First-principles data

| Compound | Space group | System | Functional | Remark | Result |
|---|---|---|---|---|---|
| CH3F on the Al-terminated (100) surface of NiAl | - | - | r2SCAN+rVV10//rev-vdW-DF2 | the same calculation in rev-vdW-DF2 missed its lab check on binding energies | harmonic free energy of adsorption at 10 Pa (200 °C) 0.54 eV; harmonic free energy of adsorption at 10 Pa (300 °C) 0.75 eV; harmonic free energy of adsorption at 10 Pa (400 °C) 0.95 eV |
| added boron atom in amorphous Ti42Si8N50 | - | averaged over structural models | DFT-r2SCAN | not checked against measurements; a most stable site has a host atom moved to another place, and a lower one may have been missed; the glass itself settled at a site, which makes this unsure; a cell of the glass isn't fully settled; the settled glass's own saddles weren't calculated, which makes the barrier unsure; an unconverged hop may be higher; a learned potential made the glass | zero-point correction to the activation energy of diffusion -0.03 eV |
| a shorted capacitor of polar (Pca21) ZrO2 (001) between W(110) electrodes | - | 8 cation planes thick, bcc W strained to fit the film, abrupt single-domain model, polarization counted from cubic fluorite, with 1/2 N added for each outermost cation at its top interface, at the bottom electrode | LDA on r2SCAN+rVV10 geometries | the same calculation in r2SCAN+rVV10 missed its lab check; includes any change in the interface's bonding | change in the electron barrier on polarization switching (pointing away from the electrode minus toward it) -0.31 eV |
| perovskite BaZrO3 with 1 Zr replaced by Ta and 1 O by N in a supercell of 8 formula units | - | lowest-energy config. found, stress = 0, SG P4, pseudocubic a ≤ b ≤ c | DFT (LDA) | not checked against measurements; includes local shifts around the defects | mean polar displacement of Zr along a 0.000 Å; mean polar displacement of Zr along b 0.000 Å; mean polar displacement of Zr along c 0.012 Å; ionic polarization from formal charges 3.6 μC/cm² |
| amorphous In-Ga-Zn oxide (In:Ga:Zn = 2:3:1) | - | In atom (bonded to 6 O at 2.04 to 2.63 Å), defect-free, quenched sample 4 | DFT-r2SCAN | such values missed their lab check, which had only other elements; a learned potential made the glass | quadrupole coupling C_Q of ¹¹⁵In -234 MHz; field-gradient asymmetry η 0.48 |
| indium zinc oxide (amorphous, 1 In per 1 Zn) | - | O atom (neighbours Zn at 1.95 Å (which has 4 O), Zn at 2.00 Å (4 O), Zn at 2.02 Å (4 O), In at 2.13 Å (5 O)), pristine structure from quench run 7, 1 eV line broadening, absolute energy scale set by the measured peak of ZnO | LAK with a full core hole on r2SCAN geometries | such values missed their lab check; a learned potential made the glass | onset of the O K-edge absorption (where the cross-section reaches 0.25 Mb) 531.94 eV; centroid of the O K-edge absorption (over 528 to 548 eV) 538.61 eV; peak energy of the O K-edge absorption (1st of 3 peaks) 534.0 eV; peak energy of the O K-edge absorption (2nd of 3 peaks) 537.9 eV; peak energy of the O K-edge absorption (3rd of 3 peaks) 544.2 eV |
| monoclinic gallium oxide | - | Sr incorporated on the Ga sublattice (Sr_Ga), octahedrally coordinated Ga site, charge state -1, 1×10²⁰ defects per cm³, relaxation time approximation at 300 K, excluding scattering by free carriers | r2SCAN + T-matrix and Boltzmann transport | this method missed its lab check on dopants that give free carriers; the defect's scattering is probably a little low | phonon frequency (below which 50% of the heat is carried) 2.1 THz; phonon mean free path (below which 50% of the heat is carried) 61 nm |
| hydroxyl-covered (0001) face of alpha-Al2O3 with 15.3 bridged OH groups/nm² | - | band of the symmetric Si-C stretch of CH3 bonded to Si (one mode per cell) at the reacting site before the step O-SiMe3* + ZnEt2 → O-ZnEt* + SiMe3Et (earlier: SiMe3(NMe2) binds at O-H and loses NMe2 as HNMe2), computational cell 1.4 nm² in area | r2SCAN+rVV10 | - | mean length of the stretching bonds 1.882 Å; Cartesian force constant between the bond's two atoms (along the bond) 13.8 eV/Å²; share of the named motion in the band 65 % |
| AlInP2 | #115 | Mg incorporated on the In sublattice (Mg_In), Δμ_i = 0 for all elements, relative to the elemental phases | rev-vdW-DF2 with HSE06 band edges | not checked against measurements | formation energy with Fermi level in mid gap -0.59 eV; most stable charge with Fermi level in mid gap -1 e |
| W-decorated Σ7(321)/[-111] STGB in fcc-Rh | - | solute in place of Rh, solute density per area 3.7 nm⁻² | LAK + Landauer transport | the same calculation in r2SCAN missed its lab check on pure metals' clean boundaries; the solute hardly binds there; the solute's site lies off the boundary plane; may not be converged | specific resistance added to the clean boundary's 0.174 fΩ m²; specific resistance 0.669 fΩ m²; mean electron reflection probability 60.9 %; Landauer conductance per area 0.9102 ×10¹⁵ S/m² |
| Ru(0001) with no preadsorbed species | - | band of the rock of CH3 bonded to C (mixed with the skeletal bend at N bonded to two C and Ru; the 5th highest in wavenumber of 5 such; one mode per cell) at the reacting site after the step SiH3(NiPr2) → SiH3* + NiPr2*, computational cell 1.0 nm² in area | DFT-PBEsol | not checked against measurements; the product may have lower forms | infrared intensity (per cell, field normal to the surface) 0.0 km/mol |
| monolayer MoS2, with one top S in 16 missing | - | reaction TiCl4 → TiCl3* + Cl* (dissociative adsorption), slab model with a 1.40 nm² lateral cell | RPBE//r2SCAN+rVV10 | not checked against measurements | adsorption energy before reaction (negative if bound) 0.30 eV; reaction energy (from the separated reactants to the product, at the best site found) 1.89 eV |
| rutile TiO2 with 3 B substituting for Ti and 1 B interstitial per 12 formula units | - | lowest in energy of the arrangements tried, relaxed to σ_ij = 0, P1 space group, indexed on the ideal rutile cell with a ≤ b | r2SCAN+rVV10 | this method missed its lab check; the rutile cell is partly reconstructed; the rutile cell can't hold a distortion that may lower it; the cell is polar, so this may be a frozen ferroelectric's response; undoped rutile TiO2 comes out much too soft | soft-mode frequency along a 126 cm-1; soft-mode frequency along b 144 cm-1; soft-mode frequency along c 262 cm-1; soft-mode share of the ionic permittivity along a 0.27; soft-mode share of the ionic permittivity along b 0.20; soft-mode share of the ionic permittivity along c 0.09 |
| HfO2 (hafnium oxide) | #29 | O–Ti defect pair (O_i–Ti_Hf), charge +1, spin 1/2, about C1 symmetry, nucleus: O with 3 Hf at 2.06 to 2.14 Å, 2.59 Å from the atom with the most spin | DD-PBE0 on HSE06 geometries | this charge is never the stable one; the electron may be partly the host's own | isotropic ¹⁷O hyperfine coupling a -5.18 MHz; axial ¹⁷O hyperfine coupling b (A∥ = a + 2b) -3.86 MHz; quadrupole coupling eQVzz/h of ¹⁷O 2.27 MHz; net spin on the atom (in its Voronoi cell) 0.021 electrons |
| non-polar orthorhombic (Pbcn) HfO2 with Sr on 6.25% of the cation sites and compensating vacancies on 3.12% of the O sites, with the dopants filling adjacent cation planes in turn, normal to the polar phase's c axis | - | fully relaxed Hf30Sr2O62 supercell | HSE06 on r2SCAN+rVV10 geometries | not checked against measurements | theoretical band gap (counting any defect levels) 5.24 eV |
| α-cristobalite SiO2(101) with 4.9 OCH3 per nm² | - | etch step (*O)3Si(OCH3) + HF(g) → (*O)2SiF(OCH3) + *OH (HF breaking the Si-O back bond), simulation box with 1.63 nm² in-plane area | transition-state theory on RPBE//r2SCAN+rVV10 | r2SCAN+rVV10 missed its lab check on barriers | log10 of the rate of crossing the barrier in s⁻¹ (from the gas at 1 Torr, per free site, 25 °C) -19.6; log10 of the rate of crossing the barrier in s⁻¹ (from the gas at 1 Torr, per free site, 250 °C) -10.3; log10 of the rate of crossing the barrier in s⁻¹ (from the gas at 1 Torr, per free site, 600 °C) -5.2 |
| initially bare diamond(100), with symmetric dimers (2×1), after adsorbing 7.9 HCl per nm² | - | removal of one surface atom as CCl(g), periodic surface cell, 1.01 nm² in area | rev-vdW-DF2//r2SCAN+rVV10 | not checked against measurements; an upper bound; r2SCAN+rVV10's magnetism here may be an artefact | removal energy (at the easiest site found, with any ligands taken from the surface) 9.11 eV |
| gaseous MnCp(CO)(PH3) | - | name: carbonyl(cyclopentadienyl)(phosphine)manganese | ωB97M-V//ωB97X-D3(BJ) | a ground state's spin is unsure | Mn 3d share of the orbital emptied by vertical ionization 76 %; C 2p share of the orbital emptied by vertical ionization 14 %; O 2p share of the orbital emptied by vertical ionization 8 %; root-mean-square radius of the orbital emptied by vertical ionization 1.4 Å |
| first transition state in the aqueous oxidation of the Si-C bond of SiF3-CH2SiH3 (a cluster model of SiC or SiCO) by H2O2 | - | 3 further explicit waters, etchant at 1 mol/L, multistep oxidation; at this point: Si-O forms and H transfer | B3LYP-D4/C-PCM | - | Si-C distance (bond to the leaving group) 1.852 Å; magnitude of the imaginary frequency 212 cm-1; Si-O distance (forming bond) 1.878 Å; angle between the forming bond and the bond to the leaving group 93 degrees |
| HCOOH* → COOH* + H* on Ir(211) precovered with 12.8 F/nm² | - | slab area 1.09 × 10⁻¹⁴ cm² per cell | r2SCAN+rVV10//rev-vdW-DF2 | not checked against measurements | reaction energy (each species adsorbed separately) 0.05 eV |
| WC (tungsten carbide) | #187 | WC-type, uniaxial tension along [2-1-13], other stress components relaxed | DFT-PBEsol | the same calculation in r2SCAN missed its lab check; in r2SCAN an instability sets in before the peak | ideal tensile strength (first peak of the true stress) 61.6 GPa |
| W | Pm-3n | Br trapped at a vacancy, the lowest of the inequivalent W sites, vacancies in equilibrium, under 1 bar of Br2, if no compound forms | PBEsol on rescaled r2SCAN geometries | not checked against measurements | log10 of the solubility in Br atoms per host atom (100 °C) -63.6; log10 of the solubility in Br atoms per host atom (400 °C) -37.1; log10 of the solubility in Br atoms per host atom (800 °C) -24.8 |
| rutile GeO2 | P42/mnm | Ag on Ge's site, charge 0, spin 1/2, about D2h symmetry, nucleus: O with 2 Ge at 1.82 Å and 1 Ag at 2.05 Å, 2.05 Å from the atom with the most spin, mean of 2 alike | DFT-HSE06 | - | net p spin on the atom (in its PAW sphere) 0.153 electrons |
| hexagonal lanthanum oxide | #164 | Zr–N defect pair (Zr_La–N_O), charge +1, spin 1/2, on the O site with 6 La at a mean 2.73 Å, about C1 symmetry, nucleus: Zr with 5 O at 2.05 to 2.22 Å and 1 N at 2.34 Å, part of the defect, 2.34 Å from the atom with the most spin | DFT-HSE06 | this charge is never the stable one; the isotropic part lacks core polarization | axial ⁹¹Zr hyperfine coupling b (A∥ = a + 2b) -0.55 MHz |
| amorphous Ga-Zn oxide (Ga:Zn = 1:1) | - | O atom (bonded to 2 Ga and 1 Zn at 1.81 to 1.97 Å), defect-free, quenched sample 8 | DFT-r2SCAN | such values missed their lab check; a learned potential made the glass | quadrupole coupling C_Q of ¹⁷O 4.88 MHz; field-gradient asymmetry η 0.68 |
| rearranged form of bare β-Si3N4(0001), after adsorbing 4.0 Cl per nm² | - | removal of one surface atom as SiCl4(g), 1.50 nm² cell | RPBE//r2SCAN+rVV10 | not checked against measurements; a rebuilt layer, which a real surface needn't reach; an upper bound | removal energy (at the easiest site found, with any ligands taken from the surface) 5.89 eV |
| N_Si point defect near the Si3N4/Si(001) interface | - | 9.0 Å from interface 2 on the Si side | DFT-HSE06 | one site in one model; this method missed its lab check | transition level above valence band of Si (+1/0) 0.11 eV; transition level above valence band of Si (0/-1) 0.88 eV |
| non-crystalline In–Ga–Zn oxide with [In]:[Ga]:[Zn] = 1:4:1 | - | O atom (bonded to 3 Ga; 3.25 Å from the defect) at interstitial H (charge +1; as a hydroxyl; nearest metals Ga at 2.5 Å, Ga at 2.6 Å, Ga at 2.6 Å, Ga at 3.1 Å and Ga at 3.2 Å) | DFT-r2SCAN | such values missed their lab check; a learned potential made the glass | quadrupole coupling C_Q of ¹⁷O 6.26 MHz; field-gradient asymmetry η 0.31 |
| CHOH* dissociation to COH* + H* on the HfN(100) surface exposing both Hf and N | - | - | harmonic transition-state theory on RPBE//rev-vdW-DF2 | - | log10 of the forward rate constant in s⁻¹ (200 °C) -0.6; log10 of the forward rate constant in s⁻¹ (300 °C) 1.7; log10 of the forward rate constant in s⁻¹ (400 °C) 3.3; log10 of the backward rate constant in s⁻¹ (300 °C, per site at unit coverages) 5.2 |
| Co (cobalt) | #194 | tensile axis ∥ [10-10], all other σ_ij = 0 | DFT-PBEsol | - | magnetic moment (per 2-atom cell, at 0% tensile strain) 3.14 μB; magnetic moment (per 2-atom cell, at 1% tensile strain) 3.15 μB; magnetic moment (per 2-atom cell, at 2.5% tensile strain) 3.16 μB; magnetic moment (per 2-atom cell, at 5% tensile strain) 3.18 μB; magnetic moment (per 2-atom cell, at 7.5% tensile strain) 3.2 μB; magnetic moment (per 2-atom cell, at 10% tensile strain) 3.22 μB |
| clean C54 TiSi2(001) surface | - | C atom (bonded to 3 H and N; one of 4 alike) of intact adsorbed Hf(NEtMe)4, coverage = 0.64/nm2 | RPBE ΔSCF on r2SCAN+rVV10 geometries | not checked against measurements; the thin slab distorts; the surface is metastable, as it has a lower form | core-level C 1s binding-energy shift (relative to C bonded to 3 H and N in gaseous Hf(NEtMe)4, a mean over 4 such atoms, after adding the adsorbate-free surface's work function) -1.50 eV |
| an O vacancy with added Cl near the interface of amorphous HfO2 on monolayer WS2 | - | 1.1 Å into the amorphous HfO2 from interface 1 | r2SCAN+rVV10 | one site in one model; the defect moves or rebonds away from this site; a lower structure may be missing; not checked against measurements | binding energy (positive if bound) relative to a free Cl atom (Fermi level at the VBM of monolayer WS2) 1.92 eV; binding energy (positive if bound) relative to a free Cl atom (Fermi level at mid-gap of monolayer WS2) 2.77 eV; binding energy (positive if bound) relative to a free Cl atom (Fermi level at the CBM of monolayer WS2) 3.63 eV |